{"compound": "Ge4Se3Sn2Te3(010)", "space_group": "#8", "system": "film 12.5 angstroms in thickness", "method": "rev-vdW-DF2", "remark": "doubtful: it includes the strain energy of another functional's geometry", "surface energy per unit area [J/m2]": 0.39}
{"compound": "Cd4HgSSe4", "space_group": "R3m", "system": "(11-20) surface, 8.6 Å film", "method": "PBEsol", "surface energy per unit area [J/m2]": 0.30}
{"compound": "magnesium zinc sulfide (MgZn3S4)", "space_group": "#31", "system": "(100) slab, film 9.6 angstroms in thickness", "method": "PBEsol", "surface energy per unit area [J/m2]": 0.49}
{"compound": "FeTeSe", "space_group": "Pmn21", "system": "(100) surface, 3.8 Å film", "method": "PBEsol", "remark": "doubtful: it includes the strain energy of another functional's geometry", "surface energy per unit area [J/m2]": 0.93}